{"formula": "Ti2MoNi", "sg": "P4/mmm", "case": "(110) surface, 8.7 Å thick", "xc": "DFT (LDA)", "E_vac − E_F [eV]": 4.52}
{"formula": "SrAu2Ag2", "sg": "I4/mmm", "case": "(100) surface, 4.1 Å film", "xc": "optB88-vdW", "E_vac − E_F [eV]": 4.01}
{"formula": "Zr5Ag", "sg": "P4/mmm", "case": "(101) surface, 12.2 Å film", "xc": "v2-sregTM", "E_vac − E_F [eV]": 3.49}
{"formula": "Sc2InN", "sg": "P63/mmc", "case": "(10-10) surface, 11.2 Å thick", "xc": "DFT-HSE06", "E_vac − E_F [eV]": 3.16}
{"formula": "Co5Pt6Cu", "case": "(010) surface slab, thickness ≈ 11 Å, indexed as {110} in the underlying tetragonal cell", "xc": "optB88-vdW", "E_vac − E_F [eV]": 5.22}
{"formula": "Au4InSn2", "sg": "Pbam", "case": "(010) surface, 15.6 Å thick", "xc": "HSE03", "E_vac − E_F [eV]": 4.38}
{"formula": "SrIrZnSn", "sg": "R3m", "case": "(11-20) surface, 6.6 Å thick", "xc": "DFT-r2SCAN", "E_vac − E_F [eV]": 3.39}
{"formula": "Ag2BrCl3", "sg": "Pm", "case": "2D sheet, 1L nanosheet", "xc": "r2SCAN+D4", "remark": "doubtful", "E_vac − E_F [eV]": 7.06}
{"formula": "W7Ni6", "sg": "R-3m", "case": "(10-11) surface, 4.1 Å thick", "xc": "DFT-HSE06", "E_vac − E_F [eV]": 4.67}
{"formula": "ScV2", "sg": "I4/mmm", "case": "(110) surface, 9.0 Å thick", "xc": "rev-vdW-DF2", "E_vac − E_F [eV]": 4.12}
{"formula": "ZrTa5Mo6", "sg": "Immm", "case": "(001) surface, 6.8 Å thick", "xc": "HSE03", "E_vac − E_F [eV]": 4.83}
{"formula": "Hf3Zr2N4", "sg": "C2/m", "case": "(110) surface, 6.0 Å thick", "xc": "DFT-PBEsol", "E_vac − E_F [eV]": 3.54}